First-principles data

Formula; Symmetry; Case; Method; Result
La₆Sn₆V₅S₂₂; P1̄; -; r²SCAN+rVV10; "mass per unit volume 4.87 g/cm3; energy relative to the most stable decomposition products 7 meV per atom; E_coh 5.08 eV atom⁻¹; density of states at the Fermi energy 0.13 per eV per atom"
molybdenum tetrafluoride oxide; P2₁/c; -; G0W0@r²SCAN; "min. E_g^dir (G0W0, r2SCAN start) 7.48 eV; G₀W₀/r²SCAN gap difference E_g(direct) − E_g(fundamental) 0.01 eV"
gallium oxide chloride; Pca2₁; -; HSE06; theoretical E_g (direct) 4.18 eV
Sr₃La₃Sc₃Ge₂SiO₁₈(112̄0); P3; -; r²SCAN; surface formation energy 1.3 J/m^2
SrAgAs; P6₃/mmc; -; r²SCAN; magnetic moment per atom 0.0 μ_B/atom
Cu₄Al₃Te₇(1 0 0); Imm2; -; RPBE; "energy of hydrogen adsorption with the revised Perdew–Burke–Ernzerhof (RPBE) functional 0.36 eV; RPBE adsorption energy of CO -0.42 eV; E_ads(H) − E_ads(CO) (RPBE) 0.78 eV"
Al₅C₃N; P6₃/mmc; pair: C N; a learned potential; "minimum ΔE_swap for one atom pair (MLIP energies and geometries, no DFT relaxation) 0.02 eV; ΔE of the lowest-energy other atomic arrangement vs. the reference crystal by machine-learning force field (minimal cells, or any cell if clearly more stable than the reference, MLFF-relaxed and not DFT-relaxed) 8 meV per atom"
TiPdPtAl₇; I4mm; -; r²SCAN; ΔH_f -0.7 eV atom⁻¹
Na5WSbSe8; Pnc2; -; HSE06; theoretical energy band gap 1.9 eV
La₂MnTaO₆; P2₁/c; -; r²SCAN; "maximum local magnetic moment 4.09 μB; volume magnetization μ_0M 0.35 T; energy of the lowest non-ferromagnetic order relative to the ferromagnetic state 32 meV per magnetic atom"
Pb₂WO₅; C2/m; -; r²SCAN; ΔH_f -1.9 eV atom⁻¹
NaAu3Hf2O6; C2/m; (100) surface; r²SCAN; IP 5.3 eV
Cu2CdGeTe2S2; C2; (001) surface; r²SCAN; surface formation energy 0.4 J/m^2
CaScAl₃O₇; P2₁; -; HSE06 with spin-orbit coupling where it matters, at 300 K; n-type DOS effective mass m_d* at the HSE06 level 0.50 m_0
PrLuO₂I₂; P4mm; -; r²SCAN; ΔH_f -2.9 eV atom⁻¹
Cu₁₈In₉Ga₈CmO₃₆; P3̄m1; -; r²SCAN; "elastic shear modulus 45 GPa; Young's modulus E 122 GPa"